Q: What does PET-MAD-S 1.6 (machine-learned potential) give for Al7P2As3Sb2 (R3m)?
A: The shear modulus (Hill average) is 37.13 GPa, the Young's modulus (Hill average) is 93.50 GPa, the elastic constant C11 is 117.8 GPa, the elastic constant C12 is 40.20 GPa, the elastic constant C13 is 32.95 GPa and the elastic constant C33 is 134.9 GPa.

Q: What does PET-OMat-S (machine-learned potential) give for orthorhombic Sc2Cu3RhSi4 (C222, orthorhombic)?
A: The shear modulus (Hill average) is 54.49 GPa, the Young's modulus (Hill average) is 143.5 GPa, the highest zone-centre vibration of the computed cell is 499.6 cm⁻¹, the energy of mixing from ScRh2Si2 and ScCu2Si2 in the I4/mmm structure is 13.92 meV/atom, the Poisson's ratio (Hill average) is 0.317 and the longitudinal speed of sound in a polycrystal is 6.075 km/s.

Task: estimate the r²SCAN result for tetragonal YFe2Ga2C (P4/mmm, tetragonal) (biaxial ε∥ = -3%, (001) plane).
Answer: lattice constant a 3.714 Å, lattice constant c 5.630 Å, density 7.530 g/cm³, mean distance to the nearest neighbour 2.200 Å, shortest distance from C to its first shell of neighbours 1.857 Å and longest distance from C to its first shell of neighbours 1.857 Å

Q: What does r²SCAN give for ZnHg3Se4 (I-42m)?
A: The lowest optical phonon at the zone centre (negative if imaginary) is 19.91 cm⁻¹, the mean lattice thermal conductivity at 300 K is 0.635 W/(m K), the lattice thermal conductivity across the c axis at 300 K is 0.668 W/(m K), the lattice thermal conductivity along the c axis at 300 K is 0.569 W/(m K) and the mean lattice thermal conductivity at 300 K with a single isotope of each element is 0.635 W/(m K).

Q: What does MACE-MPA-0 (machine-learned potential) give for tetragonal Nb7Pt (P4/mmm, tetragonal)?
A: The elastic constant C44 is 34.46 GPa, the Poisson's ratio (Hill average) is 0.388, the longitudinal speed of sound in a polycrystal is 5.202 km/s, the transverse speed of sound in a polycrystal is 2.225 km/s and the elastic Debye temperature is 286.6 K.

Task: estimate the r²SCAN result for monoclinic AlGa3Se4Te2 (Cm, monoclinic).
Answer: volume 28 Å³/atom

Q: What does r²SCAN give for Nb4VCrC2N4 (Cm) (-3% biaxial strain in the (100) plane)?
A: The longest distance from Cr to its first shell of neighbours is 2.151 Å and the strain normal to the (100) plane is 1.992 %.

Q: What does HSE06+D3(BJ) give for Zr4S5Te3 (P3m1)?
A: The computed band gap is 0.0 eV.

Task: estimate the HSE06+D3(BJ) result for rhombohedral SrCdAsI (R-3m, rhombohedral) (biaxial ε∥ = -2%, (0001) plane).
Answer: computed band gap 1.8 eV

Task: estimate the PET-OMat-S (machine-learned potential) result for tetragonal MgHfZrZn (P4mm, tetragonal).
Answer: elastic constant C44 59.79 GPa, Poisson's ratio (Hill average) 0.263, longitudinal speed of sound in a polycrystal 4.120 km/s, transverse speed of sound in a polycrystal 2.336 km/s and elastic Debye temperature 282.6 K

Task: estimate the MACE-MPA-0 (machine-learned potential) result for monoclinic Mg2Ta2O7 (C2/m, monoclinic).
Answer: volume 14 Å³/atom

Task: estimate the PBEsol result for cubic V4FeW3 (Im-3m, cubic) ([110]–[001] shear strain: +1.8%) (remark: without LO-TO splitting).
Answer: highest zone-center phonon frequency 327 cm-1

Q: What does r²SCAN+D3(BJ) give for SrMgAsI (R-3m)?
A: The volume is 32 Å³/atom.

Task: estimate the PET-OMAD-S (machine-learned potential) result for triclinic Be2AsP7 (P1, triclinic).
Answer: formation energy -0.1 eV/atom

Q: What does PBEsol give for cubic BaSrMg (F-43m, cubic)?
A: The computed band gap is 0.0 eV.

Task: estimate the PET-OMAD-S (machine-learned potential) result for tetragonal In2S2Te (I41md, tetragonal).
Answer: shear modulus (Hill average) 11.03 GPa, Young's modulus (Hill average) 27.48 GPa, elastic constant C11 46.63 GPa, elastic constant C12 2.38 GPa, elastic constant C13 9.71 GPa and elastic constant C33 27.71 GPa